SnO (Pmn21)
functional: rVV10
Voigt–Reuss–Hill shear modulus: 11.83 GPa
VRH Young's modulus: 29.74 GPa
relative energy vs. the P4/nmm polymorph: 75.28 meV per atom

3R-MoSe2, under biaxial strain of -1.5% in the (0001) plane
functional: PBE+D3(BJ)
ε⊥ (normal to the (0001) plane): 0.937 %

SnSi3Ge4 (I-42m)
functional: DFT-r2SCAN
V/N: 22.9 Å³/atom

CuAlS2 (R-3m)
functional: DFT-PBEsol
ε(0): 10.0
observed: CuAlS2 (I-42d): static permittivity = 7